Computed values

We ran GGA-PBEsol on a neutral Sb vacancy (V_{Sb}) in a sheet of SiSbSe3 (30-atom supercell, elemental reference states) (remark: doubtful) and found that its formation energy E_f is 2.06 eV.